Simulation summary

Al2Cu (I4/mcm, #140), Bi dopant on an Al site by DFT-r2SCAN → local magnetic moment on Bi 0 μ_B, V_rel 15.2 Å³, nearest Bi–Cu separation 2.71 Å, nearest Bi–Al separation 2.82 Å